Calculated properties

## rhombohedral InFe3Ir4O14 (R-3m)
DFT-r2SCAN results
remark: not the ground state; doubtful
B0: 215 GPa

## rhombohedral silver orthotellurate (R-3)
DFT-PBEsol results
B0: 69 GPa

## monoclinic SnPt2STe4Se (Cm)
DFT-PBEsol results
B0: 48 GPa

## cubic Sr6HfO8 (Fm-3m)
DFT-r2SCAN results
B0: 94 GPa

## tetragonal ordered TaVSi2As1.5P0.5 (I4mm)
SevenNet-0 (machine-learned potential) results
B0: 140 GPa

## orthorhombic ordered CsNa0.5Li0.5Te0.75Se0.25 (Fmm2)
DFT-PBEsol results
B0: 17 GPa

## monoclinic Na2Tl3Br5 (C2/m)
DFT-PBEsol results
B0: 19 GPa

## monoclinic ordered Mg0.4Cd0.6Se0.3S0.1Te0.6 (C2)
SevenNet-0 (machine-learned potential) results
B0: 38 GPa

## Cu2Ge3O8 (C2/m)
MACE-MPA-0 (machine-learned potential) results
remark: not the ground state
B0: 129 GPa

## CaAg3Ga3 (P21/m)
SevenNet-l3i5 (machine-learned potential) results
B0: 64 GPa

## hexagonal VCu2 (P6/mmm)
DFT-PBEsol results
B0: 188 GPa

## GaAl4N2P3 (I-4m2)
DFT-PBEsol results
B0: 114 GPa

## orthorhombic NaSr3Sb2H (Immm)
SevenNet-0 (machine-learned potential) results
B0: 32 GPa

## cubic TiNb2Mo (Fm-3m)
DFT-PBEsol results
B0: 186 GPa

## tetragonal Cd4SnSe5 (I4/mmm)
DFT-PBEsol results
B0: 67 GPa

## orthorhombic HfWPd2Si2 (Pmn21)
SevenNet-0 (machine-learned potential) results
B0: 197 GPa